Simulation summary

With HSE06 hybrid DFT, we obtain for Cu8Sb (100) (I4/mmm) (thickness t = 7.8 Å) a calculated band gap of 0.0 eV.
With DD-RSH-CAM, we obtain for ZnGa2S2Se2 (P1) a calculated band gap of 3.1 eV.
Calculations on CdZn2HgTe4 (I-4) with HSEsol yield a calculated band gap of 1.4 eV.
Calculations on potassium nitrite (KNO2) (P21/c) with HSE06 hybrid DFT yield a calculated band gap of 4.6 eV.
With HSE12s, we obtain for Hf4MoPd3 (110) (P4/mmm) (thickness t = 9.2 Å) a calculated band gap of 0.0 eV.
With DFT (PBEsol), we obtain for CaMg2AsSb (11-20) (P3m1) (thickness t = 6.7 Å) a calculated band gap of 0.9 eV.
With DFT-LDA, we obtain for Sc3AuGa2 (110) (P4/mmm) (thickness t = 7.2 Å) a calculated band gap of 0.0 eV.
Calculations on Ti2Ge (10-10) (P-62m) (thickness t = 17.9 Å) with optPBE-vdW yield a calculated band gap of 0.0 eV.
Calculations on TaCo2NiSi5 (11-20) (P3m1) (thickness t = 5.7 Å) with DFT (PBEsol) yield a calculated band gap of 0.0 eV.
With HSE06 hybrid DFT, we obtain for a (100) surface slab of Rb2NiH4 (thickness ≈ 9 Å, indices referred to the ordered cell) a calculated band gap of 2.7 eV.
With HSE06 hybrid DFT, we obtain for a (10-11) surface slab of IrRh2In4 (~8 Å thick, indexed on the ordered crystal's axes, outermost In replaced by Pb) a calculated band gap of 0.0 eV.
With r2SCAN meta-GGA, we obtain for YSiGeTaO8 (I-4m2) a calculated band gap of 4.0 eV.
With HSE06 hybrid DFT, we obtain for Rb2PdH4 (100) (P42/mnm) (thickness t = 8.7 Å) a calculated band gap of 4.0 eV.
With DFT (PBEsol), we obtain for Rb2LiCoCl6 (11-20) (P-3m1) (thickness t = 13.7 Å) a calculated band gap of 0.8 eV.
Calculations on PtAg (P-3m1) with r2SCAN meta-GGA yield a calculated band gap of 0.0 eV.
Calculations on Ti3Ru2 (110) (P4/mmm) (thickness t = 6.5 Å) with HSE06 hybrid DFT yield a calculated band gap of 0.0 eV.